- EuBi2O4Cl in P4/mmm: r2SCAN mh (∥ ab) 5.4 m_e, hole eff. mass (c direction) 12 m_e
- C20H6F12O12S4 in P-1: r²SCAN+rVV10 effective mass of holes in the a direction 3.7 m_e
- Ti6Sn2C in P-3m1: r2SCAN Ti 3d PDOS at EF (states/eV/Ti atom) 0.78, Sn 5s PDOS at EF (states/eV/Sn atom) 0.003, Sn 5p PDOS at EF (states/eV/Sn atom) 0.053, C 2p PDOS at EF (states/eV/C atom) 0.048
- LiTlCuF6 in C2/c: r²SCAN+U maximum local spin magnetic moment μ_spin within a sphere 0.81 Bohr magnetons
- Sc4PtCu3 in P4/mmm: r2SCAN hyperbolic spectral bandwidth Δ(ħω) 0.00 eV, avg. Im ε_inter for λ from 800 to 2500 nm 20
- MgMn4S8 in F-43m: r2SCAN Im ε_inter at ħω = 0.5 eV 29, Im ε_inter at ħω = 0.75 eV 13, Im ε_inter at ħω = 1 eV 5.5, Im ε_inter at ħω = 1.25 eV 3.6, Im ε_inter at ħω = 1.5 eV 6.4, Im ε_inter at ħω = 2 eV 7.0
- BaMg2RhGa in P4/mmm: r2SCAN unscreened free-carrier plasma energy ħω_p 3.24 eV, lowest principal unscreened plasma frequency 2.85 eV, position of the lowest plasmon resonance 11.35 eV, solar absorptance of an opaque sample 59 %, light transmittance τv of a 10 nm layer 31 %, hyperbolic spectral bandwidth Δ(ħω) 0.00 eV
- ZrCo2 in P6_3/mmc: r2SCAN net magnetic moment μ 0.77 μ_B/atom